- CH2C(CH)C(CH2)CH2 on Al-terminated RuAl(100): rev-vdW-DF2 (remark: this method missed its lab check) E_f (vs. CH4(g), H2(g)) 5.87 eV
- hexafluorobutadiene adsorbed on bare Cu(111), molecularly adsorbed at 1.14 per nm²: r2SCAN+rVV10 sum of the net atomic Bader charges over the adsorbate -0.85 e, change in surface work function due to the adsorbate 0.46 eV
- amorphous multicomponent oxide with In, Ga and Zn cations in a mole ratio of 1:2:1, O atom (bonded to 2 In and 2 Ga; to 1 In and 2 Ga without the defect; 3.54 Å from the defect) at interstitial H (charge -1; as a hydroxyl; nearest metals Ga at 2.3 Å, In at 2.4 Å, Ga at 2.6 Å, Zn at 2.6 Å and In at 2.6 Å): r²SCAN (remark: not checked against measurements; a learned potential made the glass; metals trap two of the electrons, and in HSE06 such forms are almost never as stable as charge +1; includes a lasting rearrangement of the glass; without the cell's charged background, about 0.2 eV higher per unit of positive charge; with the core hole its sign may differ) initial-state O 1s binding energy relative to the average for oxygen in the defect-free film -0.09 eV, change in the atom's initial-state O 1s binding energy on introducing the defect -0.52 eV
- BaAg2Ge2 (I4/mmm, No. 139), cell and coordinates from the r²SCAN meta-GGA: r2SCAN + Boltzmann transport with a constant mean free path (remark: this method missed its lab check; the bands' parts of the mean Hall coefficient nearly cancel, so unequal scattering could change even its sign) low-field Hall coefficient R0 for H ∥ a at T = 295 K 0.533 ×10⁻¹⁰ m³/C, low-field ordinary RH (295 K, H ∥ c) -0.104 ×10⁻¹⁰ m³/C, directionally averaged low-field Hall coefficient R0 at T = 295 K 0.321 ×10⁻¹⁰ m³/C
- OH-terminated amorphous SiO2 (4.1 OH nm⁻²), reaction [C5H13O2Si]* + Ru(tmm)(CO)3 → [C5H13O2Si]Ru(tmm)(CO)2* + CO (Ru(tmm)(CO)3 = tricarbonyl(trimethylenemethane)ruthenium) at a full inhibitor layer of trimethoxy(propyl)silane (bound by Si(nPr)(OMe)3 + H* → SiC5H13O2* + CH4O; 2.8 per nm²), slab cell with a surface area of 1.45 nm²: HSE06-D3(BJ)//r2SCAN+rVV10 (remark: not checked against measurements; one patch of a glass that a learned potential made; the slab has a lower form) adsorbed-product state energy with respect to the isolated reactants 1.18 eV
- zinc-blende AlP (F-43m), O on P's site, charge +1, O relaxed off the site, no free-carrier scattering, 1e20 defects/cm³, 300 K, relaxation-time approximation: HSE06 (partly with r2SCAN force constants) + T-matrix and Boltzmann transport (remark: the same calculation in r2SCAN missed its lab check on dopants that give free carriers; the defect's scattering is probably a little low) phonon frequency at 50% cumulative lattice thermal conductivity 2.2 THz, cutoff phonon mean free path for 50% accumulation of κ_lat 300 nm
- the gas-phase dissociation MoCpMe(CO)⁻ → MoCp(CO)⁻ + CH3: ωB97M-V//ωB97X-D3(BJ) (remark: not checked against measurements; a ground state's spin is unsure) ΔE_diss(0 K) 2.88 eV
- wurtzite GaN (P63mc), Co on Ga's site, charge -1, spin 3/2, about C3v symmetry, nucleus: Co with 4 N at 2.02 to 2.03 Å, part of the defect and with the most spin: HSE (remark: not checked against measurements) cobalt-59 electric quadrupole coupling constant eQV_zz/h -3.12 MHz, electric field gradient asymmetry parameter 0.00
- amorphous Ga-Zn mixed oxide with a molar Ga-to-Zn ratio of 5:1, Ga atom (bonded to 4 O; 3.35 Å from the defect) at an O vacancy (charge 0; the missing O was bonded to 2 Ga and 1 Zn; nearest metals Ga at 1.6 Å, Ga at 1.8 Å, Zn at 2.5 Å, Ga at 3.0 Å and Ga at 3.3 Å): r²SCAN (remark: not checked against measurements; a learned potential made the glass; with the core hole its sign may differ) initial-state Ga 1s binding energy relative to the average for gallium in the defect-free film 0.13 eV, change in the atom's initial-state Ga 1s binding energy on introducing the defect -0.02 eV
- bare Ru(0001) surface, reaction MoCl5 → MoCl4* + Cl* at a full inhibitor layer of (dimethylamino)trimethylsilane (bound by SiMe3(NMe2) → SiC5H14N* + ½ H2; 1.9 per nm²), less one molecule per cell,, supercell area 1.57 nm², p_gas = 10 Pa: transition-state theory on optB88-vdW//r2SCAN+rVV10 (remark: not checked against measurements; its electronic state is in doubt; with estimated vibrations) Arrhenius activation energy for reaction from the adsorbed state (400 °C) 0.49 eV, log10 of the first-order rate constant for reaction of the adsorbed species, in s⁻¹, at 400 °C 9.5, log10 of the gross forward rate per site in s⁻¹ at 400 °C, not corrected for the reverse reaction 4.1
- the gas-phase reaction BH2OH → BH2O + H: a collision-limit estimate on CCSD(T)//PBE0-D3(BJ) with Lindemann falloff (remark: not checked against measurements; a large T1 diagnostic) log10(k_max / s⁻¹) at 300 °C in 100 Pa N2, with k_max an upper bound on the rate constant -24.9
- clean TiN(100), reaction HfCl4 → HfCl3* + Cl* at a full inhibitor layer of acetylacetone (enol) (bound by Hacac → C5H7O2* + ½ H2; 3.4 per nm²), less one molecule per cell,, slab cell with a surface area of 1.78 nm²: r2SCAN+rVV10 (remark: not checked against measurements) adsorbed-product state energy with respect to the isolated reactants -3.05 eV